{"compound": "tetragonal BeMnTe2", "space_group": "I-42d", "system": "on the lattice of BeZnTe2", "method": "r2SCAN", "net moment [μB/atom]": 1.25}
{"compound": "rhombohedral NaAgC2N2", "space_group": "R-3m", "method": "RS-DDH", "theoretical band gap [eV]": 4.93}